DFT results

In2Ga2PSb3 (space group P3m1, trigonal) was studied in PBEsol, where its bulk modulus B equals 51 GPa.